Simulation summary

According to DFT-r2SCAN, an O atom (bonded to 1 In and 2 Ga at 1.84 to 2.11 Å) (the lower in coupling of 2 such) in amorphous InGaZnO4 of low density (4.75 g/cm³) (defect-free, quenched sample 5) (remark: such values missed their lab check; a learned potential made the glass) has a quadrupole coupling C_Q of ¹⁷O of 5.08 MHz and a field-gradient asymmetry η of 0.81.

At the DFT-HSE06 level, a Taᵢ center in monoclinic HfO₂ (P2₁/c) (charge +2, spin 1/2, about C1 symmetry, nucleus: O with 1 Ta at 2.12 Å and 4 Hf at 2.13 to 2.44 Å, 2.12 Å from the atom with the most spin) shows an isotropic ¹⁷O hyperfine coupling a of -6.46 MHz, an axial ¹⁷O hyperfine coupling b (A∥ = a + 2b) of -2.71 MHz, a net spin on the atom (in its Voronoi cell) of 0.025 electrons, a net s spin on the atom (in its PAW sphere) of 0.001 electrons and a net p spin on the atom (in its PAW sphere) of 0.009 electrons.

According to r2SCAN+rVV10, the reaction Si-O + NH3 → Si-NH2 + H-O of one molecule with one Si-O bond in regular-density glassy SiO₂ (structure created by bond switching) (lowest among the bonds of this kind examined) (remark: barely checked against measurements; the glass is a bond-switching model; probably about 0.2 eV too low, to judge by coupled cluster on molecules) has a transition-state energy (relative to the free gas and the empty glass) of 0.49 eV.

At the r2SCAN ΔSCF on r2SCAN+rVV10 geometries level, an N atom (in Cl4H5HfN3Ta; bonded to 2 H, Ta and Hf) of the adsorbed product of the step Hf-N-H* + TaCl5 → Hf-N-TaCl4* + HCl (earlier: HfCl4 binds at N-H and loses Cl as HCl, then NH3 replaces the grafted group's Cl with NH2, releasing HCl (three times)) on β-Si₃N₄(0001) slab terminated by 6.0 NH₂ and 6.0 NH per square nanometer of surface (adsorbate coverage of 0.67 per nm²) (remark: its lab check passed, but had no case like this; the product may have lower forms) shows a core-level N 1s binding energy (from the vacuum level of the adsorbate-free surface, calibrated to one measured line) of 401.72 eV, a core-level N 1s binding-energy shift (relative to the substrate's own line) of 1.30 eV, an initial-state part of the N 1s shift (relative to the substrate's own line) of 0.68 eV and a final-state (screening) part of the N 1s shift (relative to the substrate's own line) of 0.62 eV.

According to ωB97M-V//r2SCAN+rVV10, the reaction SiMe3(NMe2) → SiMe3* + NMe2* (opening one of the surface's Si-Si bonds; SiMe3(NMe2) = (dimethylamino)trimethylsilane) on Si(100)-(2×1), with one H on each dimer atom (1.18 nm² cell) (remark: not checked against measurements) has a reaction energy (from the separated reactants to the adsorbed products) of -0.12 eV.

According to optB88-vdW//rev-vdW-DF2, CH₃CH(CH₃)CH₂CH(CH₃)CH₃* on Ru(0001) (remark: the same calculation in rev-vdW-DF2 missed its lab check) has an adsorption energy (negative if bound) of -0.89 eV and a formation energy (against CH4(g) and H2(g)) of 2.85 eV.

According to PBE0-D3(BJ), the gas-phase reaction Ge(NEtMe)4 + H2O → Ge(NEtMe)3(OH) + HNEtMe has a magnitude of the transition state's imaginary frequency of 359 cm-1, a O-H distance in the transition state (breaking bond) of 1.357 Å, a Ge-N distance in the transition state (breaking bond) of 2.009 Å, a N-H distance in the transition state (forming bond) of 1.138 Å and a Ge-O distance in the transition state (forming bond) of 2.337 Å.